DFT results

1. ScInN2 (R-3m), +1.6% biaxial strain in the (0001) plane: r2SCAN frequency of the lowest Γ-point optical mode (negative values denote imaginary frequencies) 130.8 1/cm, average high-frequency dielectric constant 8.306, n∞ (orientational average) 2.882, ne − no -0.115
2. zinc-blende ZnSe, +1.5% biaxial strain in the (001) plane: PBEsol frequency of the lowest Γ-point optical mode (negative values denote imaginary frequencies) 204.4 1/cm
3. orthorhombic Mg₂CdWO₆ (Imm2, no. 44): SevenNet-0 (machine-learned potential) frequency of the lowest Γ-point optical mode (negative values denote imaginary frequencies) -76.98 1/cm
4. ZrPtS4 (P2/m), +1.6% biaxial strain in the (100) plane: PBE+D3(BJ) frequency of the lowest Γ-point optical mode (negative values denote imaginary frequencies) -117.6 1/cm